Computed values

K2 Se6 Y2 Zr1 (space group C2/m, No. 12) by r2SCAN+rVV10 -> E_f -1.9 eV/atom
B4 Rh8 Zn5 (space group Cmmm, No. 65) by r2SCAN meta-GGA -> E_f -0.5 eV/atom
Cu1 Mg3 Pd4 (space group R-3m, No. 166) by r2SCAN meta-GGA -> E_f -0.6 eV/atom
C2H4F7OSb (space group P21/c) by r2SCAN+rVV10 -> E_f -1.5 eV/atom